Calculated properties

| formula | case | functional | Ag–N(ring) distance [Å] |
|---|---|---|---|
| aqueous [Ag(CH2N5)2]⁻ | linear, singlet, ligand bound by 2 ring N; ligand, in any protonation state: 5-aminotetrazolate | B3LYP-D4/C-PCM with no outer waters | 2.084 |